Q: What does r2SCAN+rVV10 with HSE06 band edges give for substitutional lanthanum on the barium site in Ba6Te3SeS2 in C2/m, monoclinic (Wyckoff position 4i (0.24, 0, 0.73), at the chemical potential limit that most favours the defect)?
A: The ΔHf (EF = E_VBM + Eg/2) is -0.52 eV.